HSEsol predicts that ZnLi3 (Pm-3m) (remark: without LO-TO splitting) has a highest Γ-point phonon frequency of 404 cm^-1.
LDA predicts that Nb2MoCo (P4/mmm) has a DOS within ~0.2 eV of E_F of 0.982 states/eV per atom, a Fermi velocity averaged over the Fermi surface of 2.903 10⁵ m/s and a largest on-site spin moment of 0.001 Bohr magnetons.